Computed values

CsZnTlCl4 (I4mm) / r2SCAN+SOC / m_e*: 0.82 m_e
FrK2F3 (P-3m1) / r²SCAN / m_e*: 0.41 m_e
KLiMg2Bi2 (P4mm) / GGA-PBEsol / m_e*: 0.07 m_e
Si2SeS3 (C2) / GGA-PBEsol / m_e*: 0.48 m_e